First-principles data

HSE06 gives Cs2InSb (P21/m) (+1% uniaxial strain along [010]) a lattice constant a of 7.894 Å, a cell parameter along the b axis of 4.712 Å, a c of 11.37 Å, a mass per unit volume of 4.149 g/cm3, a mean nearest-neighbor separation of 3.436 Å and a shortest In–X distance (X in the first shell) of 2.942 Å. PBEsol gives Heusler MnNi2Sb (uniaxial [001] strain of +1%) a mass per unit volume of 9.182 g/cm3, a mean nearest-neighbor separation of 2.585 Å, a shortest Sb–X distance (X in the first shell) of 2.585 Å, a longest Sb–neighbour distance in the first coordination sphere of 2.585 Å and a mean strain normal to the load axis of -0.515 %. r2SCAN gives ludlockite PbFe4As10O22 ((001) plane strained biaxially by -0.5%) (remark: not the ground state) a net spin moment of 0.54 μB per atom. PET-OMat-S (machine-learned potential) gives Au1 Si1 (P63/mmc) a stiffness matrix element C44 of 3.38 GPa, a Poisson's ratio (Hill) of 0.459, a longitudinal wave speed cL in a polycrystal of 3.361 km s⁻¹, a polycrystalline transverse sound velocity of 0.923 km s⁻¹ and a Debye temperature derived from elastic moduli of 118.7 K. MACE-MPA-0 (machine-learned potential) gives Pd5 Ru1 (C2/m) (remark: without LO-TO splitting) a highest-frequency Γ mode without LO–TO splitting of 192 cm⁻¹. r2SCAN predicts that Ca2 Lu1 O6 W1 (C2/m) has a DOS near EF (about ±0.2 eV) of 0.456 states/eV per atom. PBEsol predicts that CmS2 (P21/m) (uniaxial [001] strain of +1.6%) has a lattice constant a of 3.844 Å, a cell parameter along the b axis of 3.836 Å, a c of 8.032 Å, a mass per unit volume of 8.725 g/cm3, a mean nearest-neighbor separation of 2.782 Å and a minimum first-shell distance around Cm of 2.817 Å. rVV10 gives C7H6N4Te (P-1) (remark: doubtful: the cell isn't fully relaxed) a calculated minimum direct band gap of 1.515 eV.